crystal	space group	system	method	remark	result
hexagonal Ni6MoSi6	P6/mmm, #191	(0001) in-plane biaxial strain of +2.4%	DFT-r2SCAN	doubtful	D(E) averaged from about 0.4 eV below to about 0.4 eV above E_F 0.395 states/eV per atom
rhombohedral ordered Sc0.5In0.5N	R-3m, #166	(10-10) in-plane biaxial strain of +2%	PET-OMAD-S+D3(BJ) (machine-learned potential)	-	frequency of the lowest Γ-point optical mode (negative values denote imaginary frequencies) 127.6 cm⁻¹
hexagonal MoSeS	P-6m2, #187	(0001) in-plane biaxial strain of +0.75%	PBE+D3(BJ)	-	lattice constant a 3.235 Å; c lattice constant 24.75 Å; density ρ 6.127 g/cm³; mean distance to the closest neighbouring atom 2.459 Å; minimum first-shell distance around Se 2.520 Å; longest center-to-vertex distance in the Se coordination polyhedron 2.527 Å
W2MoTaN4	P3m1	-2.4% uniaxial strain along [1-100]	DFT-PBEsol	-	D(E) averaged from about 0.2 eV below to about 0.2 eV above E_F 0.311 states/eV per atom; strain energy per atom 10.39 meV atom⁻¹; longitudinal stress in uniaxial tension (+) or compression (−) -13.95 GPa